Computed values

## VW2MoC4 [Pmm2]
GGA-PBEsol results
B$_{0}$: 367 GPa

## Heusler LuCu2In [Fm-3m]
GGA-PBEsol results
near-Fermi-level density of states (DOS, window half-width ≈ 0.2 eV): 0.334 states/eV per atom
average band velocity magnitude at E$_{F}$: 7.151 10⁵ m/s
Voigt–Reuss–Hill shear modulus: 46.39 GPa
Hill-averaged Young's modulus: 121.2 GPa
C11: 143.5 GPa
C12: 84.64 GPa